transition-state theory on HSE06-D3(BJ)//r²SCAN+rVV10 run on methylated amorphous SiO2 with 2.8 Si-CH3/nm² and 1.4 OH/nm² (model of SiOCH), reaction phenol → OPh* + H* (by O-H scission, opening one of the surface's Si-O bonds), 1.45 nm² slab cell, gas phase at 10 Pa (remark: r2SCAN+rVV10 missed its lab check on sticking probabilities; one patch of a glass that a learned potential made; the slab may have a lower form) finished: Arrhenius activation energy for reaction from the adsorbed state (250 °C) = 1.09 eV, log10(k/s⁻¹) from the adsorbed state at 250 °C = 2.1, log10 of the rate constant of the reverse reaction in s⁻¹ at 250 °C = 2.4, log10 of the forward rate per site in s⁻¹ at 250 °C, ignoring the reverse reaction = -3.1
transition-state theory on r²SCAN+rVV10 run on amorphous Si3N4 with 4.3 NH2 and 4.3 NH per nm², reaction [C2H3O2]* + Mo(C6H6)2 → [C2H3O2]Mo(C6H6)* + C6H6 at a full inhibitor layer of acetic acid (bound by AcOH + NH2* → C2H3O2* + NH3; 4.3 per nm²), less one molecule per cell,, 1.16 nm² cell, gas at 10 Pa (remark: not checked against measurements; from a constrained structure, not a true saddle; its edge-sharing tetrahedra may be unusually reactive; one patch of a glass that a learned potential made; the slab has a lower form; the true top may be higher; with estimated vibrations) finished: Arrhenius activation energy for reaction from the adsorbed state (250 °C) = 0.69 eV, log10 of the pre-exponential factor for the reaction from the adsorbed state in s⁻¹ at 250 °C = 12.2, log10(k/s⁻¹) from the adsorbed state at 250 °C = 5.6